Simulation summary

formula, space group, case, theory, remark, surface energy σ [J m⁻²]
PdZn3, I4/mmm, "(100) surface, 5.5 Å film", optB88-vdW, doubtful: it includes the strain energy of another functional's geometry, 1.29
monoclinic CuIrS2(100) surface, "P2/m, #10", 17.7 Å film, GGA-PBEsol, -, 0.95
WTi3Mo2C6, C2/m, "(100) surface, 13.7 Å film", optB88-vdW, doubtful: it includes the strain energy of another functional's geometry, 3.22
Cd4ZnS5, Imm2, "(010) surface, 10.2 Å film", PBEsol+D3(BJ), doubtful: it includes the strain energy of another functional's geometry, 0.74
tetragonal KLiCrO4(100) surface, "I-4, #82", 11.0 Å film, PET-MAD-S 1.6 (machine-learned potential), -, 0.18
monoclinic In6GaBi2(001) surface, "C2/m, #12", 7.9 Å film, LDA, doubtful: it includes the strain energy of another functional's geometry, 0.44
tetragonal Zr4CN(110) surface, "I4_1md, #109", 5.4 Å film, PET-OMat-S (machine-learned potential), -, 1.83
Pb4SnS4Se, Imm2, "(010) surface, 8.9 Å film", r²SCAN, -, 0.25
CsCl-type thorium monoselenide(110) surface, -, 10.2 Å film, GGA-PBEsol, -, 1.17
La5Ga4Al, P4/mmm, "(101) surface, 10.9 Å film", GGA-PBEsol, -, 1.18
orthorhombic TaNiSi(100) surface, "Pnma, #62", 6.2 Å film, r²SCAN, -, 3.13
tetragonal BaPtSi3(100) surface, "I4mm, #107", 11.0 Å film, r2SCAN+SOC, doubtful: it includes the strain energy of another functional's geometry, 0.87